Simulation summary

| Crystal | Space group | Case | Method | Work function [eV] |
|---|---|---|---|---|
| TaSiTe | P4/nmm | (0 0 1) face | r2SCAN+rVV10 | 4.34 |
| Y₃C₂ | P3̄m1 | (0001) face | r2SCAN+rVV10 | 3.67 |
| NiIn8Se6 | Pnnm | (100) surface, no spin | r2SCAN+rVV10 | 4.57 |
| Pd₄Pb | I4/m | (1 2 1) face | r2SCAN | 4.74 |
| LiTa₃Os₄ | R3̄m | (0001) face | r2SCAN | 4.00 |
| KCu5Si3 | Cmcm | (010) surface | r2SCAN | 3.23 |
| Ti₂Mo₂Tc₂Al | R3̄m | (011̄2) face | r2SCAN | 3.66 |
| ZrNi₄Sn | F4̄3m | (1 0 0) face | r2SCAN | 3.82 |
| MgPt3 | I4/mmm | (114) surface | r2SCAN+rVV10 | 4.96 |
| TiNbGaGe₃ | C2 | (1 0 0) face | r2SCAN | 4.34 |
| MgPt₂Sn₃ | P4̄m2 | (1 0 0) face | r2SCAN | 4.47 |
| Mn5GaB2 | I4/mcm | (001) surface | r2SCAN | 4.31 |
| Fe₅AlB₄ | Pmmm | (0 4 1) face | r2SCAN | 4.69 |
| RhCuGa2 | Cmme | (100) surface | r2SCAN+rVV10 | 4.59 |
| AgBi₂Te₄ | C2/m | (6 0 1) face | r2SCAN+rVV10 | 4.96 |
| La₃BN₃ | P4/mmm | (1 1 0) face | PBEsol | 1.95 |